compound, symmetry, case, theory, result
Mg2Cd2Hg2TeS5, C2, +3% uniaxial strain along [010], HISS, "calculated smallest direct gap 1.955 eV; energy relative to the unstrained cell 2.134 meV/atom; uniaxial stress, positive in tension 0.926 GPa"
HfP₂O₆F₂, No. 164, -, HSE06+D3, calculated smallest direct gap 6.740 eV